Computed values

Crystal	Space group	Case	Functional	Remark	Typical nearest-neighbor distance d(Co–Co) [Å]	Typical shortest Co–Si distance for each Co atom [Å]	Typical nearest-neighbor distance d(Si–Si) [Å]
CoSi2	Fm-3m	randomly placed interstitial C atoms, 5.8 per 100 lattice sites, begun on the site that a learned potential chose	PBEsol	the interstitials may not be on their most stable site; many defects may have changed form on relaxing; not fully relaxed	3.08	2.22	2.52